First-principles data

At the r2SCAN shifted to the HSE06 gap level, double perovskite BiKCs2F6 shows a lowest photon energy with direct absorption coefficient α_dir ≥ 10 μm⁻¹ of 6.49 eV, a direct-transition absorption coefficient α(589 nm) of 0.00 per μm and an ideal solar cell efficiency for a 0.5 μm thick absorber with direct absorption only of 0.0 %.
At the r2SCAN+rVV10 level, YLa5Se6 (space group #12) shows a formation enthalpy of -2.23 eV per atom.
According to r2SCAN+rVV10, AgNaKSb (space group #11) has a mean net atomic charge of K from Bader analysis of 0.74 e, a mean net atomic charge of Na from Bader analysis of 0.81 e, a mean net atomic charge of Ag from Bader analysis of -0.32 e and a mean net atomic charge of Sb from Bader analysis of -1.23 e.
According to r2SCAN, AlAuCu (space group #107) has a nearest-neighbour Cu–Al distance of 2.60 angstrom and a nearest-neighbour Cu–Au distance of 2.69 angstrom.
At the r2SCAN+U level, Cr2YBa2F11 (space group #145) shows an effective mass of electrons along the crystallographic c axis of 9.1 m_e.
At the r2SCAN level, ThMnPN (space group P4/nmm) shows a conduction-band effective mass parallel to the ab plane of 2.4 m_e and an effective mass of electrons along the crystallographic c axis of 3.1 m_e.
At the r2SCAN level, SnNi2Hf2 (space group #127) shows an elastic tensor component C11 of 245 GPa, an elastic tensor component C12 of 107 GPa, an elastic tensor component C13 of 118 GPa, an elastic tensor component C33 of 214 GPa, an elastic tensor component C44 of 90.4 GPa and an elastic tensor component C66 of 78.5 GPa.
According to r2SCAN, MnTi3 (space group #63) has an absorptive part of the interband relative permittivity at 3 eV of 19 and an absorptive part of the interband relative permittivity at 5 eV of 6.3.
At the r2SCAN level, Ni4Ca3Si2 (space group #12) shows a reflectance at 450 nm of 49 %, a reflectance at 550 nm of 50 %, a reflectance at 633 nm of 55 % and a reflectance at 650 nm of 55 %.
According to r2SCAN, ScYS2 (space group #160) (remark: metallic, and in good metals electrons carry most of the heat) has a B/G of 1.58, a P-wave velocity VP of 6.62 km s⁻¹, a transverse sound velocity of 3.88 km s⁻¹, a Debye velocity of 4.30 km s⁻¹, a Debye temperature θD of 474 K and a κph,min of 1.1 W/m·K.
According to r2SCAN shifted to the HSE06 gap, Ru3V2Ge2 (space group #160) has a refractive index n (λ → ∞) of 5.07, an electronic dielectric constant of 25.7, a real part of the complex refractive index at 589 nm of 6.84, a long-wavelength refractive-index anisotropy of 0.081, a birefringence Δn at 589 nm of 0.419 and a lowest photon energy with direct absorption coefficient α_dir ≥ 1 μm⁻¹ of 1.55 eV.
At the r2SCAN+rVV10 level, C7H14Br2O3 (space group #31) shows a bromine 4p occupation number per atom of 5.1 and a Br 4p-band center vs. VBM (occupied states) of -1.76 eV.
According to r2SCAN shifted to the HSE06 gap, Li5ThP3 (space group Cmcm) has a refractive index n along [100] at λ = 589 nm of 3.20, a RI at 589 nm (along b) of 3.61 and a refractive index for 589 nm light polarised parallel to the c-axis of 3.76.
According to r2SCAN, YEuSi4N7 (space group #186) has a europium 5d occupation number per atom of 0.9, a Eu 5d-band center vs. VBM (occupied states) of -4.65 eV, a europium 4f occupation number per atom of 7.0, a Eu 4f-band center vs. VBM (occupied states) of -0.15 eV, an yttrium 4d occupation number per atom of 1.3 and an Y 4d-band center vs. VBM (occupied states) of -5.52 eV.
At the r2SCAN shifted to the HSE06 gap level, MgHgSe2O8 (space group #12) shows a RI at 589 nm (along b) of 1.77, a refractive index at 589 nm at 7° to the c axis of 1.82 and an index of refraction at 589 nm approximately perpendicular to the bc-plane of 1.84.
At the r2SCAN level, Rh6La2Sb (space group #12) shows a real permittivity ε′ at 633 nm of -7.2 and an imaginary relative permittivity (2nk) at 633 nm of 21.
According to r2SCAN, Nb4W3Rh (space group Pmmm) has a DOS(EF) of 0.63 per eV per atom.
According to r2SCAN, MgAg4Al2 (space group I4/mmm) has a real permittivity ε′ at 633 nm of -11 and an imaginary relative permittivity (2nk) at 633 nm of 25.
At the r2SCAN level, NbTa2Ti3C6 (space group #12) shows a mean Bader basin volume V_Bader of Ti of 7.9 Å^3, a mean Bader basin volume V_Bader of Ta of 10.6 Å^3, a mean Bader basin volume V_Bader of Nb of 10.6 Å^3 and a mean Bader basin volume V_Bader of C of 12.1 Å^3.
At the r2SCAN level, Al2MnNb (space group #123) shows a volume-normalized absorption cross section of a small nanosphere in water (400–700 nm) of 13 μm²/μm³ and a volume-normalized absorption cross section of a small nanosphere in water (700–1350 nm) of 5.1 μm²/μm³.
According to r2SCAN+rVV10, Cs2LiAmI6 (space group Fm-3m) has a mean net atomic charge of Cs from Bader analysis of 0.86 e, a mean net atomic charge of Li from Bader analysis of 0.91 e, a mean net atomic charge of Am from Bader analysis of 1.69 e and a mean net atomic charge of I from Bader analysis of -0.72 e.
According to r2SCAN+rVV10 shifted to the HSE06 gap, BaSnS2 (space group Pmn21) has a refractive index n (λ → ∞) of 2.81, an electronic dielectric constant of 7.89, a real part of the complex refractive index at 589 nm of 3.11, a long-wavelength refractive-index anisotropy of 0.114, a birefringence Δn at 589 nm of 0.751 and a lowest photon energy with direct absorption coefficient α_dir ≥ 1 μm⁻¹ of 1.39 eV.
At the r2SCAN+rVV10 level, BiXeF9 (space group #2) shows a mean Bader basin volume V_Bader of Bi of 11.8 Å^3, a mean Bader basin volume V_Bader of Xe of 18.5 Å^3 and a mean Bader basin volume V_Bader of F of 14.9 Å^3.
At the r2SCAN+rVV10 level, Na2ReBr6 (space group R-3) shows an electron DOS effective mass of 5.5 m_e, an effective DOS Nc (T = 300 K) of 3.2e+20 cm^-3, an energy of the next same-spin conduction band above the lowest conduction band of 0.03 eV, a hole effective mass of 2.6 m_e, a hole density-of-states effective mass of 2.7 m_e and an effective density of states in the valence band at 300 K of 1.1e+20 cm^-3.